DFT results

Within Meep, on r²SCAN, CoBe2 in Cmcm is found to have a contrast of the reticle's dense line/space pattern of 96.0 % and a mask's best-focus shift between two pitches of 7.5 nm.